Simulation summary

According to r2SCAN+rVV10//rev-vdW-DF2, the reaction Al(C2H5)2(EtCp)* → Al(C2H5)(EtCp)* + C2H5* on Al/Co-terminated CoAl(110) (remark: the same calculation in rev-vdW-DF2 missed its lab check; the slab's lower magnetic state isn't used) has an activation energy from the adsorbed reactant of 0.03 eV and an Ea,app (from the gas-phase reactant) of -3.58 eV.